First-principles data

| Compound | Symmetry | System | Method | Remark | γ_surf [J/m²] |
|---|---|---|---|---|---|
| Ca2Rh3In(0001) surface | P6_3/mmc, no. 194 | - | r²SCAN | - | 1.11 |
| InSnTaO6(210) surface | P4_2nm, no. 102 | - | r²SCAN | - | 1.44 |
| β-SeO2(010) surface | - | - | r2SCAN+rVV10 | - | 0.44 |
| Mn4FeGe3(2-1-12) surface | P-31m, no. 162 | - | r²SCAN | - | 1.27 |
| PtGa2V2Te7 | R3m | (0001) surface, another cut | r2SCAN+D4 | - | 0.13 |
| Ti3BeB4C(131) surface | Amm2, no. 38 | - | r²SCAN | - | 2.95 |
| LiGa6Si(101) surface | Imm2, no. 44 | - | r2SCAN+rVV10 | may be polar | 0.96 |
| Mg2Pd | P6222 | (0001) surface | r²SCAN | - | 0.93 |
| Be3V2O8 | R3 | (11-20) surface | r²SCAN | may be polar | 1.04 |
| SnPo(0001) surface | R3m, no. 160 | - | r2SCAN+rVV10 | may be polar | 0.43 |
| AgCdAuGeTe4 | I-4 | (110) surface | r²SCAN | - | 0.31 |
| L10 PtHg(201) surface | - | - | r²SCAN | - | 0.86 |
| Hf6Al7(11-26) surface | R-3m, no. 166 | - | r²SCAN | - | 1.97 |
| In2AlSb3(110) surface | I-4m2, no. 119 | - | r2SCAN+rVV10 | - | 0.75 |
| MgAuSb(112) surface | I-4c2, no. 120 | - | r2SCAN+rVV10 | - | 0.75 |
| Th4CSe3(01-15) surface | R-3m, no. 166 | - | r²SCAN | - | 0.95 |
| MgAlB4(0001) surface | P6/mmm, no. 191 | - | r²SCAN | - | 1.92 |
| Cs2NaP3O9(110) surface | P2_13, no. 198 | - | r²SCAN | - | 0.26 |
| PdTi3O7 | P21/m | (010) surface | r²SCAN | - | 0.57 |
| NiAs-type MnSe(10-12) surface | - | - | r²SCAN | - | 0.59 |
| Ag6Ge4Si6P12S | I-43m | (321) surface | r²SCAN | perhaps lowered by a distortion | 0.87 |
| PbHg3Ti4O12 | Im-3 | (110) surface | r²SCAN | - | 0.96 |
| Ta6Mo2FeBe3(11-21) surface | P-3m1, no. 164 | - | r²SCAN | - | 2.73 |
| Na4AgAlTe4 | Pbca | (011) surface | r2SCAN+rVV10 | perhaps lowered by a distortion | 0.36 |
| Ni3CuGe6(112) surface | I4/mmm, no. 139 | spin-paired calculation | r²SCAN | - | 0.65 |
| BaMgMn2O6(2-1-12) surface | P-31m, no. 162 | - | r²SCAN | - | 0.88 |
| Tl4PdI6 | P4/mnc | (110) surface | r2SCAN+rVV10 | - | 0.24 |
| (BF3)(SOF2)(CF4)2 | P1 | (110) surface | r2SCAN+D4 | - | 0.06 |
| InAl4As5 | I-4 | (312) surface | r2SCAN+rVV10 | - | 0.93 |
| ZrSi2 | P42/nmc | (201) surface | r²SCAN | - | 1.76 |
| HfTi2Nb4Mo | R-3m | (0001) surface | r²SCAN | - | 2.34 |
| KAgSe(011) surface | Cmcm, no. 63 | - | r2SCAN+rVV10 | - | 0.40 |